DFT results

Within rev-vdW-DF2, adsorbed [Rh(acac)2] on the (100) surface of rhodium (acac: acetylacetonate) is found to have a shortest bond from adsorbate Rh to surface Rh of 2.39 angstrom, a d<sub>min</sub>(C–Rh), adsorbate C to surface Rh of 2.17 angstrom, a d<sub>min</sub>(O–Rh), adsorbate O to surface Rh of 2.23 angstrom, a maximum C–C bond distance in the adsorbate of 1.52 angstrom, a maximum Rh–O bond distance in the adsorbate of 2.07 angstrom and a maximum C–O bond distance in the adsorbate of 1.35 angstrom.